Computed values

* PrCo12B6 [R-3m]: r²SCAN mean Bader basin volume (Pr) 18.1 Å³, mean Bader basin volume (Co) 10.3 Å³, mean Bader basin volume (B) 7.8 Å³
* Y4Sb3As [Cmmm]: HSE06 calculated band gap 0.00 eV
* Ca3IrCu [Pmmn]: r²SCAN shear modulus 18.4 GPa, Young's modulus 47.5 GPa, Poisson ratio 0.29, density 5.00 g/cm³, hydrostatic bulk modulus 34.9 GPa, universal anisotropy index 2.4
* O6 Pd1 Pu1 Sr2 [#148]: r²SCAN electron effective mass 0.62 electron masses
* Be1 O4 Rb1 V1 [#33]: r²SCAN nearest neighbours (Be–O) 1.62 Å, nearest neighbours (V–O) 1.68 Å, nearest neighbours (Rb–O) 2.87 Å
* ordered Ba₀.₅Sr₀.₅AgSeF [#99]: HSE06 calculated band gap 2.13 eV
* RbSrMoF6 [Imma]: r2SCAN+U magnetic moment 0.33 μB per atom
* La1 Pd1 Sb2 [#129]: r2SCAN+rVV10 unscreened plasma energy of free electrons 3.82 eV, least unscreened plasma energy over polarisations 1.99 eV, plasmonic quality −ε1/ε2 at 633 nm 0.09, sunlight absorbed by an opaque piece 43 %, daylight through a 10 nm film 37 %, mean interband ε2 from 800 to 2500 nm 33
* Cs2 F3 Rb1 [#139]: r²SCAN volume 25.7 Å³ per atom
* F6 Mn1 Sn1 V1 [#163]: r2SCAN+U sizes of spin moments (with spin-orbit coupling, Mn) 4.27 μB, sizes of spin moments (with spin-orbit coupling, V) 2.28 μB, net spin moment (with spin-orbit coupling) 2.00 μB per formula unit
* A15 elemental iron: r²SCAN mean Bader basin volume (Fe) 12.0 Å³
* Cu4 Hf1 Rh1 [#216]: r²SCAN states at the Fermi level 0.74 per eV per atom
* CaSbF5 [Cc]: r²SCAN quadrupole coupling size (Sb) 339 MHz, highest NQR line (Sb) 98.9 MHz
* F6 O1 Sn4 [#19]: r²SCAN bulk over shear modulus 1.33, longitudinal sound speed 2.38 km/s, transverse sound speed 1.46 km/s, mean sound speed 1.61 km/s, Debye temperature 178 K, minimum lattice thermal conductivity 0.41 W/(m K)
* Mn1 P2 Rh1 Sr1 [#119]: r²SCAN quadrupole coupling size (Mn) 12.6 MHz, highest NQR line (Mn) 3.76 MHz, field gradient Vzz (Rh) 4.26 ×10²¹ V/m², field gradient's asymmetry (Rh) 0.46, field gradient Vzz (P) -3.63 ×10²¹ V/m², field gradient's asymmetry (P) 0.88
* Au4 Ca3 Mg1 [#123]: r²SCAN electrons per atom (filled shells, Au 5d) 9.8, band centre from the Fermi level (filled shells, Au 5d) -4.78 eV